Simulation summary

We ran r2SCAN meta-GGA on MoPt2-type Pt$_{2}$W ((001) plane strained biaxially by +1%) and found that its V/N is 15 Å³/atom.
When ordered Sn$_{0.6}$Ge$_{0.2}$Si$_{0.2}$ (R3m) is calculated with DFT (PBEsol), the V/N is 29 Å³/atom.